DFT results

## NiAs-type MnAs, (20-21)-oriented surface
r²SCAN results
work function φ: 4.71 eV

## Y2FeCo2 (Cmce), (0 2 1)-oriented surface
r²SCAN results
work function φ: 2.75 eV

## Y3PdO (Cmcm), (130) surface
r²SCAN results
work function φ: 3.11 eV

## Cu2Se3 (Pmma), (201) surface
r²SCAN results
work function φ: 5.35 eV

## Lu3Fe7Co2 (R-3m), (01-12) surface
r²SCAN results
work function φ: 3.80 eV

## Ta4NbB6 (Cmmm), (1 1 1)-oriented surface
r²SCAN results
work function φ: 4.32 eV

## Hf3CuSi3 (C2/m), (1 0 -1)-oriented surface
r²SCAN results
work function φ: 3.73 eV

## La2Pd2Al (C2/c), (101) surface
r²SCAN results
work function φ: 3.18 eV